compound, space group, case, theory, remark, result
Cs2AgRhCl6, Fm-3m, -, DFT-r2SCAN, -, heat of formation -1.4 eV atom⁻¹
Nb2Rh2BiSb, P-4m2, -, DFT-PBEsol, -, "electronic DOS in a window of about ±0.4 eV centered on the Fermi energy 1.038 states/eV per atom; spin polarisation near the Fermi level 25.42 %; Γ-point frequency of the computational cell's topmost phonon branch 219.0 1/cm; maximum local spin moment 0.827 Bohr magnetons; E_mix (ref. NbRhSb and NbRhBi, both F-43m) -3.593 meV/atom"
VRuCu2, P4/mmm, -, SOGGA, -, frequency of the lowest Γ-point optical mode (negative values denote imaginary frequencies) 171.6 1/cm
MnAl3, Pm-3m, at 12 GPa, HISS, doubtful; without LO-TO splitting, maximum zone-center phonon frequency (no LO-TO splitting) 381 1/cm
Sr2AlBiO6, I4/m, -, DFT-PBEsol, -, me* 0.37 m_e
AgCoB, P4/nmm, -, DFT-PBEsol, -, volume per atom 11 Å³ per atom
B3NP2, Imm2, uniaxial strain ∥ [001]: +1.2%, DFT-r2SCAN, -, computed band gap Eg 0.9 eV
In5GaP6, C222, -, DFT-PBEsol, -, longitudinal acoustic velocity (polycrystalline average) 4.962 km s⁻¹; polycrystalline transverse sound velocity 2.720 km s⁻¹; ΘD (elastic) 311.1 K
Zr6C2O, P-31m, -, DFT-PBEsol, -, frequency of the lowest Γ-point optical mode (negative values denote imaginary frequencies) 145.1 1/cm
Hg2BeSSe2, P3m1, -, DFT-PBEsol, -, G_Hill 15.30 GPa; Young's modulus E in the Hill approximation 42.10 GPa; stiffness matrix element C11 64.27 GPa; stiffness matrix element C12 44.53 GPa; stiffness matrix element C13 45.74 GPa; stiffness matrix element C33 137.2 GPa
SnGeSi6, P-42m, -1.2% isotropic strain within the (001) plane, DFT-PBEsol, -, frequency of the lowest Γ-point optical mode (negative values denote imaginary frequencies) 74.78 1/cm
Nb4CN3, Fmm2, -, r2SCAN+SOC, -, heat of formation -1.1 eV atom⁻¹